According to r²SCAN, Ir1 Nb1 Sr1 (P4/nmm, tetragonal) has a Re(ε) at 633 nm of 5.4 and a dielectric loss factor ε″ at 633 nm wavelength of 13. At the r²SCAN level, Ge3 Rh2 Sc3 (Cmcm, orthorhombic) shows a Re(ε) at 633 nm of 2.6 and a dielectric loss factor ε″ at 633 nm wavelength of 18. At the r²SCAN level, Ni5Ir4Si4 (I4/m) shows a Re(ε) at 633 nm of -4.1 and a dielectric loss factor ε″ at 633 nm wavelength of 22. According to r²SCAN, Ca1 Co1 Si3 (I4mm, tetragonal) has a Re(ε) at 633 nm of -0.50 and a dielectric loss factor ε″ at 633 nm wavelength of 19. At the r²SCAN+rVV10 level, As1 Sn1 Y2 (Cmcm, orthorhombic) shows a Re(ε) at 633 nm of 8.4 and a dielectric loss factor ε″ at 633 nm wavelength of 9.9. According to r²SCAN, C1 Co2 Zn1 (R3m, rhombohedral) has a Re(ε) at 633 nm of 6.3 and a dielectric loss factor ε″ at 633 nm wavelength of 16. According to r²SCAN, Au1 Mg1 Rh1 Zn1 (F-43m, cubic) has a Re(ε) at 633 nm of -6.4 and a dielectric loss factor ε″ at 633 nm wavelength of 12. At the r²SCAN+rVV10 level, As1 Cd1 P1 Sn1 (R3m, rhombohedral) shows a Re(ε) at 633 nm of 11 and a dielectric loss factor ε″ at 633 nm wavelength of 7.7. According to r²SCAN, Hf3 P4 V4 (Immm, orthorhombic) has a Re(ε) at 633 nm of 1.5 and a dielectric loss factor ε″ at 633 nm wavelength of 22. At the r²SCAN level, Cu2 Pd5 Sc1 (Pbam, orthorhombic) shows a Re(ε) at 633 nm of -6.3 and a dielectric loss factor ε″ at 633 nm wavelength of 21. According to r²SCAN, As1 Ni2 Zn1 (P2_1/c, monoclinic) has a Re(ε) at 633 nm of -0.28 and a dielectric loss factor ε″ at 633 nm wavelength of 19. At the r²SCAN level, Ga3 Hf2 Rh1 (Cm, monoclinic) shows a Re(ε) at 633 nm of 1.8 and a dielectric loss factor ε″ at 633 nm wavelength of 20. At the r²SCAN level, Sm2MnGa6 (Fm-3m) shows a Re(ε) at 633 nm of 4.4 and a dielectric loss factor ε″ at 633 nm wavelength of 27. At the r²SCAN level, Sc6 Sn1 Zn5 (Cmmm, orthorhombic) shows a Re(ε) at 633 nm of -0.02 and a dielectric loss factor ε″ at 633 nm wavelength of 22. According to r²SCAN, Al1 In1 O1 Y4 (Cmcm, orthorhombic) has a Re(ε) at 633 nm of -3.2 and a dielectric loss factor ε″ at 633 nm wavelength of 14. At the r²SCAN level, Ti4Co5Ga (P4/mmm) shows a Re(ε) at 633 nm of 14 and a dielectric loss factor ε″ at 633 nm wavelength of 21. At the r²SCAN level, Sc8CTe3Se3 (R-3m) shows a Re(ε) at 633 nm of -0.40 and a dielectric loss factor ε″ at 633 nm wavelength of 7.5. According to r²SCAN, Ga4 Ir1 Ru2 Sr1 (R-3m, rhombohedral) has a Re(ε) at 633 nm of 0.80 and a dielectric loss factor ε″ at 633 nm wavelength of 13. According to r²SCAN, Co1 Rh3 V2 (Cmmm, orthorhombic) has a Re(ε) at 633 nm of -5.9 and a dielectric loss factor ε″ at 633 nm wavelength of 45. At the r²SCAN level, Y3SiSe2 (Immm) shows a Re(ε) at 633 nm of 6.5 and a dielectric loss factor ε″ at 633 nm wavelength of 7.5. At the r²SCAN+rVV10 level, S5 Sr4 Y1 (I4/m, tetragonal) shows a Re(ε) at 633 nm of 2.4 and a dielectric loss factor ε″ at 633 nm wavelength of 0.29. At the r²SCAN level, Bi4 Rh6 Sr1 (P-6m2, hexagonal) shows a Re(ε) at 633 nm of 2.5 and a dielectric loss factor ε″ at 633 nm wavelength of 23. According to r²SCAN, Ti4Ga5Al (P4/m) has a Re(ε) at 633 nm of 2.8 and a dielectric loss factor ε″ at 633 nm wavelength of 21. According to r²SCAN+rVV10, Sb1 Se4 Y5 (Immm, orthorhombic) has a Re(ε) at 633 nm of -1.5 and a dielectric loss factor ε″ at 633 nm wavelength of 2.3.